DFT results

r2SCAN run on V3Mn2 [P4/mmm] finished: average partial charge on vanadium by Bader partitioning = 0.43 e, average partial charge on manganese by Bader partitioning = -0.65 e
r2SCAN+U shifted to the HSE06 gap run on AlMoO9P2 [P4/ncc, no. 130] finished: ordinary-ray index of refraction at a wavelength of 589 nm = 1.75, index of refraction for c-polarized light (589 nm) = 1.82
r2SCAN run on AlRhHf [Pnma, no. 62] finished: volume per atom = 16.8 Å3/atom
r2SCAN run on In8PtLa2 [P4/mmm, no. 123] finished: real part of the dielectric constant at a wavelength of 633 nm = -11, imaginary dielectric function ε2(633 nm) = 27
r2SCAN run on Zn3AgHf8 [P4/mmm, no. 123] finished: L* = 77, a* (CIELAB colour) = 1, color parameter b* = -3, C* (CIELAB color) = 3
r2SCAN run on Mg8RhAg2 [Immm] finished: real part of the dielectric constant at a wavelength of 633 nm = -4.8, imaginary dielectric function ε2(633 nm) = 17
r2SCAN run on Al2GaIr2FeTi3 [Amm2, no. 38] finished: magnitude of ms(Fe) with SOC = 2.14 μB, total spin mag. moment incl. SO coupling = 1.81 μB per formula unit
r2SCAN run on SnNi2Hf2 [P42/mnm, no. 136] finished: worst-axis ρ0λ = 34.4 ×10⁻¹⁶ Ω m²